We ran B3LYP-D4/C-PCM on the transition state in the aqueous cleavage of the In-O bond of [In(OH)3-OSi(OH)3]⁻ (a cluster model of a silicate of In) by acid hydrolysis with H3O⁺ (3 further explicit waters, etchant at 1 mol/L, hydrolysis; at this point: In-O breaks) and found that its In–O distance to the leaving group is 3.168 Å and its modulus of the imaginary frequency ωi is 61 cm-1.

When the elementary step CH4* → CH3* + H* on CH3-precovered Rh(111) (7.9 CH3/nm²) (slab cell with a surface area of 1.01 nm²) is calculated with harmonic transition-state theory on rev-vdW-DF2 (remark: this method missed its lab check on clean surfaces' barriers; the barrier may be too high, as the path starts above the reactants' lowest state; the layer rearranges into a higher form than its reference, and a lower one may exist; the search may have missed a lower arrangement of the layer), the decadic logarithm of the forward rate coefficient in s⁻¹ at 200 °C is -6.0, the decadic logarithm of the forward rate coefficient in s⁻¹ at 300 °C is -3.3, the decadic logarithm of the forward rate coefficient in s⁻¹ at 400 °C is -1.4 and the common logarithm of the reaction probability per surface collision from the gas phase at 300 °C, layer blocking not included is -14.9.

We ran transition-state theory on optB88-vdW//r2SCAN+rVV10 on the reaction O-H* + MoOCl4 → O-MoOCl3* + HCl on OH-passivated 4H-SiC(0001) (one Si–OH bond per topmost Si) (10 Pa gas pressure, 0.98 nm² cell) (remark: r2SCAN+rVV10 missed its lab check on sticking probabilities; a higher saddle may lie on the way; on the hexagonally stacked one of this polytype's two terraces) and found that its log10 of the reverse rate constant in s⁻¹ at 250 °C is 9.6 and its log10 of the reactive uptake coefficient at 250 °C is -10.0.

We ran GGA-PBEsol on vacancy-compensated antipolar Pbca-Hf0.5Zr0.5O2 (3.12 cation% Al, 3.12 cation% Ga, 1.56% of O sites vacant) (zero stress, one Hf15Zr15AlGaO63 special quasirandom structure (SQS)) (remark: not checked against measurements) and found that its pseudocubic short-axis length is 4.995 Å, its intermediate axis length of the pseudocubic unit cell is 5.054 Å and its longest pseudocubic axis is 5.210 Å.

We ran r²SCAN on the jump of one host Zr atom into a neighboring Zr vacancy in ZrAl (space group Cmcm) (3.37 Å jump with fractional vector 1, 0, 0) (remark: not checked against measurements) and found that its saddle-point energy relative to the initial state is 2.55 eV.

We ran PBE0-D3(BJ)//ωB97X-D3(BJ) on gaseous BMeCl (name: chloro(methyl)boron) and found that its IE_ad is 6.75 eV.

When KTaO3 with the perovskite structure ((001)-oriented film under -1% biaxial strain, space group P4mm) is calculated with r2SCAN+rVV10 (remark: not checked against measurements), the strain energy E_strain relative to the zero-stress cell is 21.5 meV per formula unit and the in-plane stress (σxx + σyy)/2 (tensile positive) is -5.4 GPa.

When a Bi substitutional in cubic diamond (C) is calculated with r²SCAN, the unpaired electron count at charge +1 is 0.0, the unpaired electron count at charge 0 is 1, the unpaired electron count at charge -1 is 0.0 and the μ_Bi in the PAW sphere at defect charge state q = 0 is 0.06 μ_B.

When the band of the antisymmetric deformation of CH3 bonded to N (4 modes per cell) at the reacting site after the step O-H* + SiMe2(NMe2)2 → O-SiMe2(NMe2)* + HNMe2 on α-cristobalite SiO2(101) with 4.9 single silanols per nm² (1.6 nm² cell) is calculated with GGA-PBEsol (remark: not checked against measurements; the product may have lower forms; rough, from few k-points), the absolute IR intensity A per cell (E ∥ surface, both directions summed) is 56 km/mol.

We ran r2SCAN+rVV10 on polar o-Hf0.5Zr0.5O2 with 6.25% of the cations replaced by Ce (+1% biaxial strain relative to the polar phase's (001) plane, lowest-energy orientation for this phase, one Hf15Zr15Ce2O64 SQS cell) (remark: not checked against measurements) and found that its calculated band gap (counting any defect levels) is 2.35 eV.

We ran harmonic transition-state theory on optB88-vdW//rev-vdW-DF2 on Al(CH3CH(CH2)CH3)3F* → Al(CH3CH(CH2)CH3)2F* + CH3CH(CH2)CH3* on the Al-terminated RuAl(100) surface (remark: the same calculation in rev-vdW-DF2 missed its lab check on barriers; only an estimate, as no saddle converged) and found that its decadic logarithm of the forward rate coefficient in s⁻¹ at 200 °C is 2.1, its decadic logarithm of the forward rate coefficient in s⁻¹ at 300 °C is 4.0, its decadic logarithm of the forward rate coefficient in s⁻¹ at 400 °C is 5.3 and its log10 of the reverse rate constant in s⁻¹ at 300 °C, per site at unit coverages is 2.4.

When Ag2Ba (space group P6/mmm, hexagonal) is calculated with GGA-PBEsol, the a-axis length is 4.796 Å and the c-axis lattice parameter is 4.259 Å.

When the monocation [Mg(C5H7O2)(H2O)4]⁺ in water solution (octahedral, singlet, ligand bound by 2 carbonyl O; ligand, in any protonation state: acetylacetonate) is calculated with B3LYP-D4/C-PCM with no outer waters, the shortest bond length from Mg to the ligand's carbonyl O is 2.014 Å, the longest bond length from Mg to the ligand's carbonyl O is 2.020 Å, the shortest Mg–O(aqua) bond length is 2.093 Å and the max. magnesium–water bond length r(Mg–Ow) is 2.122 Å.

We ran LAK on r2SCAN geometries on an O atom (bonded to 1 In and 2 Ga; 2.59 Å from the defect) at interstitial H (charge +1; as a hydroxyl; nearest metals In at 2.7 Å, In at 2.7 Å, In at 2.8 Å, In at 3.2 Å and Ga at 3.4 Å) in a-In–Ga–Zn–O with cation ratio In:Ga:Zn = 2:1:1 (remark: such values missed their lab check; a learned potential made the glass) and found that its C_Q(¹⁷O) is 4.70 MHz.

We ran scalar-relativistic MP2 on an isolated neutral H–Pb atom pair (zero of energy at infinitely separated atoms, lowest electronic state obtained) (remark: not checked against measurements) and found that its pair interaction energy at an interatomic distance of 0.07 Å is 8793.2 eV, its pair interaction energy at an interatomic distance of 0.1 Å is 5001.1 eV, its pair interaction energy at an interatomic distance of 0.125 Å is 3409.1 eV, its pair interaction energy at an interatomic distance of 0.15 Å is 2427.3 eV, its pair interaction energy at an interatomic distance of 0.2 Å is 1352.0 eV and its pair interaction energy at an interatomic distance of 0.25 Å is 836.7 eV.

We ran r²SCAN on an added Ru atom in a-SiBCN (8% H) (+1 charge state, average over supercells) (remark: the glass is a bond-switching model; charge or spin leaves the guest in some cells; an electronic state is unsure) and found that its Bader charge on the ruthenium (Ru) atom at the migration transition state is 0.25 e, its total magnetic moment at the transition state of migration is 1.7 μ_B, its distance from Ru to its nearest atom at the transition state of migration is 2.07 Å and its saddle-point strain energy of the amorphous network during migration is 1.95 eV.

When an O vacancy near the interface of SiO2 on the polar faces of 4H-SiC (in a-SiO2 3.4 Å from interface 1, the Si-face 4H-SiC(0001)/a-SiO2 interface, site bound to 2 Si) is calculated with HSE (remark: one site in one model; this method missed its lab check; includes rebonding), the total mass-weighted displacement, +2/0 is 16.1 amu^½ Å.

When TiO2 rutile with mixed substitutional and interstitial Sc doping (3 Ti-site Sc and 1 Sc_i per 16 f.u.) (minimum-energy configuration among those examined, symmetry P1, at zero applied stress) is calculated with HSE06 on r2SCAN+rVV10 geometries (remark: not checked against measurements; the rutile cell can't hold a distortion that may lower it), the calculated band gap is 3.97 eV.

When an O atom (neighbours Ga at 1.84 Å (which has 4 O), Ga at 2.09 Å (5 O), Zn at 2.25 Å (5 O), In at 2.25 Å (6 O)) in InGaZnO4 (amorphous) (melt-quench model no. 1, without defects) is calculated with r2SCAN ΔSCF (remark: not checked against measurements; a learned potential made the glass), the O 1s XPS binding energy shift vs. the mean over O atoms in the defect-free film is -0.19 eV.

When the gas-phase reaction WCp2H2 → WCp2H + H is calculated with r2SCAN-D4//PBE0-D3(BJ) (remark: not checked against measurements), the BDE_298 is 303.9 kJ mol⁻¹.

We ran HSE06//r2SCAN+rVV10 on amorphous HfO2 with 6.7 OH per nm² (remark: one small patch, and a learned potential made the glass; a thin slab's edges, which may be those of its other face) and found that its valence band maximum relative to vacuum is -6.37 eV.

We ran RPBE on the P_Ti substitutional defect at the coherent heterointerface of C54 TiSi2(001) and α-quartz SiO2(0001) (O-terminated) (solute density one per 0.59 nm², 1:1 coincidence cell, 0.1° rotation, SiO2 strained by -2.9% and -3.4%, cell setting with a shortest and c longest) (remark: not checked against measurements; an idealized interface, with no sites tried inside the SiO2; the solute relaxes over 1 Å off that site) and found that its E_seg at the most stable segregation site, relative to a substitutional site in bulk TiSi2 (negative if bound) is -2.23 eV.

We ran GGA-PBEsol on Ti solute substituting for Al at the edge dislocation with Burgers vector 1/2⟨110⟩ in Al (space group Fm-3m, cubic) (slip vector 1/2⟨110⟩ on (111), line sense along ⟨112⟩, one defect per 9.8 Å of dislocation length) and found that its shortest bond length of Ti at the dislocation core is 2.68 Å, its Löwdin Q(Ti), core site is 0.47 e, its lowest-energy site to core center distance is 1.2 Å and its excess Voronoi volume of the lowest-energy site, evaluated in the undecorated dislocation core is -1.4 %.

We ran optB88-vdW//rev-vdW-DF2 on Zn(C2H5)F on the (110) surface of tungsten (remark: the same calculation in rev-vdW-DF2 missed its lab check; an adsorbate has partly split) and found that its energy of adsorption (negative = exothermic) is -2.13 eV and its formation energy (reference phases: Zn(s), CH4(g), HF(g), H2(g)) is -0.44 eV.